{"compound": "Li3TaO4", "space_group": "I-42m", "system": "on the lattice of Li3VO4", "method": "GAM", "remark": "without LO-TO splitting", "highest optical phonon frequency at Γ [cm⁻¹]": 826}
{"compound": "Sn₂GeSi₅", "space_group": "P3m1", "system": "+1.6% biaxial strain in the (0001) plane, other dimensions held", "method": "HSE06", "remark": "without LO-TO splitting", "highest optical phonon frequency at Γ [cm⁻¹]": 461}
{"compound": "AuCu₄Ag", "space_group": "F-43m", "system": "on the lattice of AuCu4In", "method": "r²SCAN", "remark": "without LO-TO splitting", "highest optical phonon frequency at Γ [cm⁻¹]": 304}
{"compound": "LaYBi₂O₄Se₂", "space_group": "Amm2", "method": "LDA", "remark": "doubtful: it includes the strain energy of another functional's geometry", "E_form [eV/atom]": -2.24}
{"compound": "1T-HfSe2", "space_group": "P-3m1", "system": "+2.4% shear strain between [1-100] and [11-20]", "method": "r2SCAN+D3(BJ)", "average nearest-neighbor distance [Å]": 2.652, "minimum distance from Hf to its nearest neighbors [Å]": 2.652, "maximum first-shell bond length around hafnium [Å]": 2.673}
{"compound": "Hf₃AuAl₃Si₂", "space_group": "P-62m", "method": "r²SCAN", "crystallographic density D_x [g/cm^3]": 9.495, "average nearest-neighbor distance [Å]": 2.632, "lattice parameter a [Å]": 6.817, "c-axis length [Å]": 3.778, "average distance from the Au site to its 9 nearest neighbors [Å]": 2.653}
{"compound": "Hf₄S₅Se₃", "space_group": "Pm", "method": "HSE06", "calculated band gap E_g [eV]": 1.45}
{"compound": "Ir₆Zn₃ZrAl₂", "space_group": "Immm", "method": "PBEsol", "volume per atom [Å³/atom]": 14.0}
{"compound": "Ga8Sb5As3", "space_group": "I-4m2", "method": "HSE06", "remark": "doubtful: it includes the strain energy of another functional's geometry", "ΔE_mix vs. F-43m GaAs and F-43m GaSb [meV per atom]": 34.95}
{"compound": "Ta₈Al", "space_group": "I4/mmm", "system": "+1% biaxial strain in the (001) plane, other dimensions held", "method": "EAM (force field)", "lowest optical phonon frequency at Γ (imaginary shown as negative) [cm⁻¹]": 68.72}
{"compound": "LiLa2NbO6", "space_group": "P21/c", "system": "+1% biaxial strain in the (001) plane", "method": "r²SCAN", "lowest optical phonon frequency at Γ (imaginary shown as negative) [cm⁻¹]": 62.12, "average high-frequency dielectric constant": 4.566, "long-wavelength index of refraction (isotropic average)": 2.137}
{"compound": "InTiGa₂", "space_group": "P4/mmm", "method": "LDA", "remark": "without LO-TO splitting", "highest optical phonon frequency at Γ [cm⁻¹]": 233}
{"compound": "MgZrZnSn", "space_group": "Pmmm", "method": "r²SCAN", "volume per atom [Å³/atom]": 19.6}
{"compound": "YSc₂GaO", "space_group": "P4/mmm", "method": "SevenNet-l3i5 (machine-learned potential)", "bulk modulus B [GPa]": 120}
{"compound": "AgCuGa2", "space_group": "Pmm2", "method": "HSE06", "calculated band gap E_g [eV]": 0.00}
{"compound": "Sr4Zn", "space_group": "Pm-3m", "system": "on the lattice of Sr4Ag", "method": "PET-OMat-S (machine-learned potential)", "remark": "without LO-TO splitting", "highest optical phonon frequency at Γ [cm⁻¹]": 146}
{"compound": "AuInAt₄", "space_group": "I-4", "method": "MGGAC", "m_e* [m0]": 0.28}
{"compound": "TiNiGe", "space_group": "P-62m", "method": "LDA (VWN)", "DOS near E_F (about ±0.2 eV) [states/eV per atom]": 0.683}
{"compound": "CdLa2PbO6", "space_group": "R3", "method": "DSH", "calculated direct band gap [eV]": 3.619}
{"compound": "KAuI₂", "space_group": "C2/m", "system": "on the lattice of TlAuI2", "method": "B1WC", "lowest optical phonon frequency at Γ (imaginary shown as negative) [cm⁻¹]": 38.19}
{"compound": "Nb₃C", "space_group": "Cmcm", "system": "on the lattice of V3C", "method": "HSE12s", "calculated band gap E_g [eV]": 0.00}
{"compound": "stannite Cu₂HgGeTe₄", "method": "r²SCAN", "crystallographic density D_x [g/cm^3]": 6.593, "average nearest-neighbor distance [Å]": 2.613, "lattice parameter a [Å]": 6.187, "c-axis length [Å]": 11.99, "average distance from the Ge site to its 4 nearest neighbors [Å]": 2.642, "lab value": "density = 6.743 g/cm³ (tetragonal, calculated from X-ray cell), a = 6.114, c = 11.928 Å (tetragonal)"}
{"compound": "CsAgCdTe₂", "space_group": "I-4m2", "method": "r²SCAN", "lattice parameter a [Å]": 4.636, "c-axis length [Å]": 16.00, "crystallographic density D_x [g/cm^3]": 5.875, "average nearest-neighbor distance [Å]": 3.120}
{"compound": "MgCd₂S₃", "space_group": "P-3m1", "method": "WC", "calculated band gap E_g [eV]": 0.85}